Computed values

Crystal	Symmetry	Case	Method	Result
Li3Ag3PbBr8	R3m	-	r²SCAN+rVV10	magnetic moment per atom 0.00 μB per atom
tantalum tungsten gallium carbide (Ta9WGa6C2)	P312	(2-1-12) facet	DFT (r2SCAN)	γ_surf 2.49 J/m^2
copper gallium iodide (CuGaI4)	I-4	-	DFT (LDA)	bulk modulus K 16 GPa
NbVTe2Cl6O2F8	Cm	-	r²SCAN+rVV10	shear modulus of elasticity 12 GPa; elastic modulus 31 GPa
lead lanthanum telluride (PbLa2Te4)	I-42d	-	hybrid DFT (HSE06)	computed smallest valence-to-conduction band separation at the same k-point 1.78 eV
MgZrN2	I41/amd	(001) surface	DFT (r2SCAN)	γ_surf 1.30 J/m^2
ZrNb2C3	I4/mmm	-	PBEsol with the coupling to phonons	Sommerfeld constant γ 8.11 mJ/(mol K²)
MnAu3	Pm-3m	(111) surface	DFT (r2SCAN)	workfunction 4.83 eV
As2SeS2	Pnma	-	r²SCAN+rVV10	shear modulus of elasticity 9 GPa; elastic modulus 22 GPa
Fe-Ni compound FeNi8	C2/m	-	DFT (PBEsol)	average phonon-limited current spin polarization 90 %; phonon-limited current spin polarization P, maximized over direction 91 %; magnitude of the average transport spin polarization (electron–phonon scattering only) 90 %; minimum eigenvalue of the electron-phonon resistivity tensor ρ_e-ph at 300 K 1.92 μΩ-cm
ordered Ta0.5Nb0.5As	Imm2	-	r²SCAN+rVV10	crystallographic density D_x 10.16 g/cm3; formation energy ΔE_cp relative to the most competing phases -2 meV/atom; E_coh per atom 6.02 eV atom⁻¹; electronic density of states at the Fermi level N(E_F) 0.05 per eV per atom
PbBi4Ta2O11Te	Ima2	-	DFT (r2SCAN)	crystallographic density D_x 9.50 g/cm3; formation energy ΔE_cp relative to the most competing phases 18 meV/atom; E_coh per atom 5.14 eV atom⁻¹